{"compound": "ordered Mg0.25Zn0.75Se0.75Te0.25", "space_group": "P3m1", "system": "iodine substitutional on tellurium (I_{Te}), 1 in 4", "method": "r²SCAN+D4", "remark": "doubtful: it includes the strain energy of another functional's geometry", "ΔE_sub [eV]": 1.3}
{"compound": "CaTiF6", "space_group": "R-3", "system": "indium substitutional on titanium (In_{Ti}), 1 in 4", "method": "PBEsol+U", "calculated largest energy gap near the Fermi level [eV]": 5.153, "calculated E_gap (HOMO-LUMO) [eV]": 0.000}
{"compound": "V2IrTe6", "space_group": "C2/m", "system": "(010) surface plane, 4.0 Å film", "method": "GGA-PBEsol", "electron work function [eV]": 4.9}
{"compound": "ordered MoS0.5Te1.5", "space_group": "Pmn2_1", "method": "PET-OMat-S (machine-learned potential)", "remark": "doubtful: it includes the strain energy of another functional's geometry", "formation enthalpy [eV/atom]": -0.4}
{"compound": "KLi6BiO6", "space_group": "R-3m", "system": "Sb substituting for Bi, 1 in 4", "method": "AM05", "remark": "doubtful: it includes the strain energy of another functional's geometry", "ΔE_sub [eV]": -2.0}
{"compound": "Hf3Au2CuAl3", "space_group": "P-62m", "system": "(10-10) surface plane, 11.6 Å film", "method": "GGA-PBEsol", "surface energy per unit area [J m⁻²]": 2.0}
{"compound": "Pd12AuIn3", "space_group": "P4/mmm", "system": "germanium substitutional on indium (Ge_{In}) (site 2 of 2), 1 in 6", "method": "GGA-PBEsol", "density of states within about 0.4 eV of the Fermi energy [states/eV per atom]": 0.801}
{"compound": "ordered Hf0.75Zr0.25Se1.75Te0.25", "space_group": "P3m1", "system": "neutral selenium vacancy (V_{Se}) (site 5 of 7), 36-atom cell, from the pure elements", "method": "r²SCAN+D3(BJ)", "formation enthalpy [eV]": 4.2}